Computed values

HSE06+D3 run on CdI2-type nickel dioxide, ε_[0001] = -1.5%, uniaxial (remark: doubtful: two programs disagree under rVV10) finished: unit cell dimension c = 4.520 Å
GGA-PBEsol run on Zr3C (P6322) (remark: without LO-TO splitting) finished: ω_max(Γ) = 534 cm-1
WC run on Hg₃STe₂ (No. 44) finished: lowest zone-centre optic mode frequency (negative when imaginary) = 24.17 cm-1
PBEsol+SOC run on Fe7Ni (I4/mmm) finished: density of electronic states g(E) within roughly 0.2 eV on either side of the Fermi level = 1.155 states/eV per atom, maximum spin magnetic moment on a single atom = 2.440 Bohr magnetons, largest magnitude of the atomic orbital moment μ_L = 0.056 Bohr magnetons